First-principles data

With DFT (PBEsol), we obtain for monoclinic Lu6P3Se2Te [No. 12] a bulk modulus of 89 GPa.
With SOGGA, we obtain for cubic AuCaInLa [No. 216] a bulk modulus of 58 GPa.
Calculations on monoclinic HfSi2Ti2Zr [No. 8] with PET-MAD-S 1.6 (machine-learned potential) yield a bulk modulus of 119 GPa.
With PET-OMat-S (machine-learned potential), we obtain for orthorhombic Al3Ru4Sn [No. 47] a bulk modulus of 193 GPa.
With PET-OMAD-S (machine-learned potential), we obtain for tetragonal H4KMgRb [No. 107] a bulk modulus of 20 GPa.
Calculations on hexagonal CN4Ta2W3 [No. 187] with DFT (PBEsol) yield a bulk modulus of 372 GPa.
With PET-MAD-S 1.6 (machine-learned potential), we obtain for monoclinic Al2In2N3Sb [No. 8] a bulk modulus of 96 GPa.
With PET-OMat-S (machine-learned potential), we obtain for NbNi2Al3 [P4/mmm] a bulk modulus of 155 GPa.
Calculations on tetragonal AgCuInS4Tl [No. 82] with DFT (PBEsol) yield a bulk modulus of 66 GPa.
Calculations on orthorhombic Al2AsBi [No. 21] with DFT (PBEsol) yield a bulk modulus of 56 GPa.
Calculations on tetragonal AsHfP [No. 129] with PET-OMat-S (machine-learned potential) yield a bulk modulus of 108 GPa.
With SevenNet-0 (machine-learned potential), we obtain for tetragonal Au2CoIrSr8 [No. 139] a bulk modulus of 25 GPa.
Calculations on TaNb2Sb3 [I41md] with MACE-MPA-0 (machine-learned potential) yield a bulk modulus of 149 GPa.
Calculations on orthorhombic AlLaS2 [No. 31] with DFT (PBEsol) yield a bulk modulus of 68 GPa.
With DFT (PBEsol), we obtain for ZnGa2ZrN4 [I-4] a bulk modulus of 169 GPa.
With DFT (PBEsol), we obtain for triclinic Br3ClCsOV [No. 1] a bulk modulus of 8 GPa.
Calculations on monoclinic Ag2Ca2SrZn [No. 12] with PET-OMAD-S (machine-learned potential) yield a bulk modulus of 36 GPa.
With DFT (PBEsol), we obtain for rhombohedral B2PSb [No. 160] a bulk modulus of 129 GPa.
Calculations on tetragonal BiSb3Sc4Se4 [No. 107] with DFT (PBEsol) yield a bulk modulus of 59 GPa.
Calculations on hexagonal Al3RhSc3Sn2 [No. 189] with DFT (PBEsol) yield a bulk modulus of 95 GPa.
Calculations on tetragonal Fe4HfSi3 [No. 123] with HSE06 hybrid DFT yield a bulk modulus of 260 GPa.
With PET-OMAD-S (machine-learned potential), we obtain for orthorhombic PbPt5 [No. 65] a bulk modulus of 212 GPa.
Calculations on orthorhombic AlGaIn2Sb4 [No. 38] with DFT (PBEsol) yield a bulk modulus of 47 GPa.
With PET-OMat-S (machine-learned potential), we obtain for tetragonal AlMn2Si [No. 123] a bulk modulus of 166 GPa.